1. SrLa₅Mg₄ (No. 123): r2SCAN meta-GGA net magnetic moment μ 0.0 Bohr magnetons per atom